Calculated properties

Formula	Case	Theory	Remark	Energy of the substitutional N above the most stable state of N there [eV]	Energy of the interstitial N above the most stable state of N there [eV]
N diffusion along the coincidence interface of Ir(111) with two sheets of graphene	matched at 13:16 surface cells, rotated by 13.9°, graphene strained by -0.5% and -0.5%	RPBE+D4	the same calculation in r2SCAN missed its lab check; an idealized interface	1.78	0.00
N diffusion along the coincidence interface of Mo(110) with N-terminated WC-type TaN(0001)	matched at 15:14 surface cells, rotated by 0.4°, TaN strained by 1.4% and -0.7%	RPBE	the same calculation in r2SCAN missed its lab check; an idealized interface	1.11	0.00